DFT results

W(O)H⁻(g) → WO⁻(g) + H(g) was studied in ωB97M-V//ωB97X-D3(BJ) (remark: not checked against measurements), where its ΔE<sub>diss</sub>(0 K) equals 3.16 eV.